- Si(001)-(2×1):H surface, apart from the reacting sites, reaction SiHCl3(g) → SiHCl2* + Cl* (dissociative adsorption) at neighbouring atoms of two dimers in one row (bare Si and bare Si), lateral cell area of 2.36 nm²: transition-state theory on r2SCAN+rVV10 (remark: this method missed its lab check on barriers) log10 of the reaction rate per free site in s⁻¹ from the gas at 1 Torr and 400 °C 1.0, log10 of the reaction rate per free site in s⁻¹ from the gas at 1 Torr and 600 °C 1.2, log10 of the reaction rate per free site in s⁻¹ from the gas at 1 Torr and 800 °C 1.3, log10 of the reaction rate per free site in s⁻¹ from the gas at 1 Torr and 1000 °C 1.4, log10(k/s⁻¹) from the adsorbed state at 400 °C 9.3, log10(k/s⁻¹) from the adsorbed state at 600 °C 10.0